formula & symmetry & case & functional & remark & result \\
\hline
Fe$_2$Mo$_3$O$_{12}$ & #60 & - & DFT-r2SCAN & - & density 3.51 g/cm³; energy above competing phases -4 meV/atom; cohesive energy 5.51 eV/atom \\
Tm$_3$Bi$_{13}$O$_{24}$ & #146 & - & DFT-r2SCAN & 4f moments left out & magnetic moment 0.00 μB/atom \\
Sr$_2$Ca$_3$V$_3$O$_{13}$ & #1 & - & r2SCAN+rVV10 & - & depth of the self-trapped hole's level 2.41 eV; hole self-trapping energy 1.31 eV \\
half-Heusler TiRuSb & F-43m & - & DFT-r2SCAN & - & bulk modulus 153 GPa \\
Zr$_3$Ge$_2$As & #119 & - & DFT-r2SCAN & - & bulk modulus 124 GPa \\
Sr2IrO5 & R3 & - & DFT-r2SCAN & - & volume 14.2 Å³/atom \\
(0 1 0)-oriented LiRh$_2$O$_4$ surface & #14 & - & DFT-r2SCAN & - & surface energy 1.19 J/m2 \\
(1 3 0)-oriented CsMoReO$_7$ surface & #36 & - & r2SCAN+U+rVV10 & - & surface energy 0.37 J/m2 \\
Cd$_4$S$_7$ & #146 & - & DFT-r2SCAN & - & theoretical band gap 1.62 eV \\
(1 1 0)-oriented CuAu$_2$Zn surface & #225 & - & RPBE & - & adsorption energy of COOH by RPBE 0.13 eV; adsorption energy of HCOO by RPBE -0.62 eV; adsorption energy of COOH less that of HCOO by RPBE 0.75 eV \\
OsAlSb & Cmce & - & r2SCAN+rVV10 & - & bulk modulus 132 GPa \\
NaCa$_3$AlAs$_2$Se$_2$ & #14 & neutral vacancy on the Se sublattice, Se-rich & r2SCAN+rVV10 & - & formation energy 5.21 eV \\